{"compound": "O-site F dopant in a-InGaZnO4", "system": "O site originally coordinated by Zn (1.91 Å) and three In (2.16, 2.16 and 2.29 Å)", "method": "HSE06 (relaxed in HSE06)", "remark": "a learned potential made the glass; not checked against measurements; one site in one model", "reaction energy ΔE for V_O (charge 0) + ½F2 → filled site (charge +1) with E_F at the conduction band minimum (negative if favourable) [eV]": -4.35, "reaction energy ΔE for V_O (charge +2) + ½F2 → filled site (charge +1) with E_F at the conduction band minimum (negative if favourable) [eV]": -5.32}